Compound; Symmetry; Functional; Remark; Result
Ni2ZrB2; #139; r2SCAN; metallic, and in good metals electrons carry most of the heat; "κel at 300 K from the Wiedemann–Franz relation 50 W/m·K; Pugh's ratio B/G 1.61; longitudinal speed of sound 7.76 km/s; vt 4.52 km/s; average elastic wave velocity vm 5.02 km/s; θD 687 K; minimum lattice thermal conductivity κ_min 2.0 W/m·K"
SnScLa2C; #123; r2SCAN; -; "interband part of Im ε(ω) at a photon energy of 0.5 eV 13; interband part of Im ε(ω) at a photon energy of 0.75 eV 21; interband part of Im ε(ω) at a photon energy of 1 eV 20; interband part of Im ε(ω) at a photon energy of 1.25 eV 19; interband part of Im ε(ω) at a photon energy of 1.5 eV 16; interband part of Im ε(ω) at a photon energy of 2 eV 16"